•In≡P2O dangling bond with an added F, near the Al₂O₃/InP(001) interface with In termination, 0.4 Å from interface 1 into the InP, whose upper (001) face is cation-terminated and abuts Al₂O₃ by HSE06 hybrid DFT (remark: one site in one model; shallow levels aren't counted; a lower structure may be missing; the passivant also bonds to other atoms) -> stable charge across the gap of InP 0.00 e